[r²SCAN] monoclinic Cu2HgSiSeS3 (Cm): nearest-neighbour Si–S distance = 2.15 Å, nearest-neighbour Cu–S distance = 2.29 Å, nearest-neighbour Si–Se distance = 2.29 Å, nearest-neighbour Hg–S distance = 2.56 Å
[r²SCAN] monoclinic tellurium(IV) oxide (TeO2) (C2): nearest-neighbour Te–O distance = 1.85 Å
[r²SCAN] tetragonal bismuth copper oxysulfide (BiCuOS) (P4/nmm): nearest-neighbour Bi–O distance = 2.31 Å, nearest-neighbour Cu–S distance = 2.40 Å
[r²SCAN] hexagonal anhydrous calcium sulfate (CaSO4) (P6422): nearest-neighbour S–O distance = 1.48 Å, nearest-neighbour Ca–O distance = 2.38 Å
[r²SCAN+rVV10] tetragonal ZnInGaTe4 (I-4): nearest-neighbour Ga–Te distance = 2.64 Å, nearest-neighbour Zn–Te distance = 2.66 Å, nearest-neighbour In–Te distance = 2.80 Å
[r²SCAN] C49 zirconium disilicide: first-neighbor distance r(Si–Si) = 2.39 Å, nearest-neighbour Zr–Si distance = 2.72 Å
[r²SCAN] hexagonal AgAuGa2O4 (P-6m2): nearest-neighbour Ga–O distance = 1.99 Å, nearest-neighbour Au–O distance = 2.09 Å, nearest-neighbour Ag–O distance = 2.10 Å
[r²SCAN] monoclinic Cu2HgGeSeS3 (Cm): nearest-neighbour Ge–S distance = 2.26 Å, nearest-neighbour Cu–S distance = 2.28 Å, nearest-neighbour Ge–Se distance = 2.38 Å, nearest-neighbour Hg–S distance = 2.57 Å